Simulation summary

compound, space group, system, theory, polarization extinction ratio (PER) of the wire grid at 248 nm [dB], transmission of the wire grid at 248 nm [%]
La₅B₂O₂N₄, "C2/m, No. 12", -, "Meep, on r²SCAN", 21.1, 52
Sc₂Ba₃O₇, "I4/mmm, No. 139", -, "Meep, on r²SCAN", 0.9, 97
AgHgAsO4, Fdd2, "gap: own, wavelength: 248, period: 100, width: 30, height: 150", "Meep, on r²SCAN", 10.3, 63
IrMg₃O₆, "R3̄, No. 148", -, "Meep, on r²SCAN with the gap of HSE06", 2.1, 66
Ni₂PuGe₂, "P4/nmm, No. 129", -, "Meep, on r²SCAN", 32.8, 45
Bi2NiO6, P42/mnm, -, "Meep, on r²SCAN+U with the gap of HSE06", 18.7, 50
ZnTeO₃ (zinc tellurite), "Pbca, No. 61", "gap: G0W0, wavelength: 248, period: 100, width: 30, height: 150", "Meep, on r²SCAN with the gap of G0W0 from r²SCAN", 0.2, 100
Ti₄CO, "I4₁md, No. 109", -, "Meep, on r²SCAN", 27.0, 47
Pd13Ge2, P-1, -, "Meep, on r²SCAN", 19.9, 43
NiMgTe₂, "P3̄m1, No. 164", -, "Meep, on r²SCAN with the gap of HSE06", 45.6, 38
Ti₄LiO₈, "Cm, No. 8", -, "Meep, on r²SCAN", 37.4, 44
Mn₅GeB₂, "I4/mcm, No. 140", -, "Meep, on r²SCAN", 31.1, 46
InAg₄Mg, "C2/m, No. 12", -, "Meep, on r²SCAN", 10.6, 36
hcp Ni, P63/mmc, -, "Meep, on r²SCAN", 14.4, 39
scheelite-type yttrium chromate(V), -, -, "Meep, on r²SCAN+U with the gap of HSE06", 13.0, 63